With r2SCAN meta-GGA, we obtain for orthorhombic SnSi3C4 (Amm2) a hole mass (harmonic mean over directions) of 0.453 m_e.
Calculations on orthorhombic PbGe3S2Se2 (Imm2) with GLLB-SC yield a hole mass (harmonic mean over directions) of 0.133 m_e.
With GFN1-xTB (tight binding), we obtain for a two-dimensional (2D) nanosheet of ZrPtS2Se2 (remark: doubtful: this method may have relaxed the cell to another structure than the given one) a hole mass (harmonic mean over directions) of 1.413 m_e.
Calculations on monoclinic PbGe3Se4 (Pm) (+1.5% (001) biaxial strain) with rev-vdW-DF2 yield a hole mass (harmonic mean over directions) of 0.922 m_e, an energy relative to the unstrained cell of 2.657 meV/atom and a mean in-plane stress, positive in tension of 1.174 GPa.
Calculations on cubic ScGe2TaO6 (Fm-3m) with DFT (PBEsol) (remark: doubtful) yield a hole mass (harmonic mean over directions) of 1.640 m_e.
With DFT-LDA, we obtain for high-temperature Ru2Ge3 (+1.5% (001) biaxial strain) (remark: doubtful: the gap is so narrow that the bands may be inverted) a hole mass (harmonic mean over directions) of 0.296 m_e.
Calculations on tetragonal Sr2ScNbO6 (I4/m) (uniaxial strain ε = +3% along [100]) with WC (remark: doubtful) yield a hole mass (harmonic mean over directions) of 1.962 m_e.
With DFT (PBE), we obtain for MgSnZnO3 (P3m1) a hole mass (harmonic mean over directions) of 7.944 m_e.
Calculations on orthorhombic W3MoSe8 (Pmm2) (+1.5% (010) biaxial strain) with PBE+D3(BJ) yield a hole mass (harmonic mean over directions) of 0.784 m_e, an energy relative to the unstrained cell of 5.899 meV/atom and a mean in-plane stress, positive in tension of 3.276 GPa.
Calculations on trigonal GaAl2N3 (P3m1) (+1.5% [11-20]/[1-100] shear strain) with PBEsol+D3 (remark: doubtful) yield a hole mass (harmonic mean over directions) of 0.620 m_e.
Calculations on orthorhombic CdZn4SSe4 (Imm2) with mBJ yield a hole mass (harmonic mean over directions) of 0.436 m_e.
With LDA+U, we obtain for a sheet of CrMoO6 (+1% biaxial strain in its plane) a hole mass (harmonic mean over directions) of 1.131 m_e, an energy relative to the unstrained cell of 0.979 meV/atom and a mean in-plane stress, positive in tension of 1.272 N/m.
With DFT (PBEsol), we obtain for monoclinic ScInN2 (C2/m) (remark: doubtful) a hole mass (harmonic mean over directions) of 0.603 m_e.
Calculations on In2Te5 (I4/m) with DFT (PBEsol) yield a hole mass (harmonic mean over directions) of 0.290 m_e, a shear modulus (Hill average) of 15.28 GPa, a Young's modulus (Hill average) of 36.44 GPa, an elastic constant C11 of 42.54 GPa and an elastic constant C12 of 3.71 GPa.
With DFT-LDA, we obtain for tetragonal SrAl2HfO6 (I-42m) a hole mass (harmonic mean over directions) of 0.964 m_e.
With WC, we obtain for rhombohedral HfGeO4 (R-3m) a hole mass (harmonic mean over directions) of 0.963 m_e.